Within rev-vdW-DF2, C2Cl4F2 (space group P21/c) is found to have a ΔHf of -0.73 eV per atom. tetragonal MgZnS2 (space group #115) was studied in r2SCAN, where its calculated VBM–CBM gap equals 3.23 eV. orthorhombic Ce3Rh2Ga2 (space group #57) was studied in r2SCAN, where its volumetric mass density equals 8.13 g/cm³, its E_hull (compound itself excluded from the hull) equals 25 meV per atom, its atomisation energy per atom equals 4.86 eV per atom and its N(EF) equals 1.06 per eV per atom. Within RPA on RPBE's orbitals, for r2SCAN's lowest face, Cs2O2 (space group Immm) is found to have a surface energy in the random phase approximation of 0.17 J/m². orthorhombic Sr2NiRh2 (space group #64) was studied in r2SCAN, where its volume per atom equals 21.9 Å3/atom. Within r2SCAN, an orthorhombic Mo3Mn3B8(110) slab (space group #25) is found to have a surface energy γ of 2.24 J/m². MgCN2 (space group R-3m) was studied in the RPA on the volume (on r2SCAN's orbitals), where its volume in the random-phase approximation equals 10.85 Å3/atom. CoZn3 (space group I4/mmm) was studied in r2SCAN, where its shear modulus equals 57 GPa and its Young's modulus E equals 150 GPa. orthorhombic Ag2CdGeS4 (space group #31) was studied in r2SCAN+rVV10, where its volume per atom equals 22.6 Å3/atom. Within r2SCAN, KClO4 (space group Pnma) is found to have a volumetric mass density of 2.57 g/cm³, an E_hull (compound itself excluded from the hull) of 28 meV per atom and an atomisation energy per atom of 2.99 eV per atom. In the lab, it shows a density of 2.52 g/cm³ (rhombic, 283 K). Within r2SCAN, Nb2BS MAX phase is found to have a magnetic moment per atom of 0.00 μ_B/atom. monoclinic InAlTe3 (space group #8) was studied in r2SCAN+rVV10, where its volumetric mass density equals 5.14 g/cm³, its E_hull (compound itself excluded from the hull) equals 10 meV per atom and its atomisation energy per atom equals 3.24 eV per atom. rhombohedral Ba2CaB6O12 (space group #148) was studied in HSE06, where its calculated smallest valence-to-conduction band separation at the same k-point equals 7.33 eV. Ag2InGaTe2Se2 (space group C2) was studied in r2SCAN+rVV10, where its ΔHf equals -0.40 eV per atom. orthorhombic ScNiRu (space group #74) was studied in r2SCAN, where its bulk modulus K equals 179 GPa. Within HSE06, tetragonal BaMg2F6 (space group #123) is found to have a calculated VBM–CBM gap of 9.39 eV.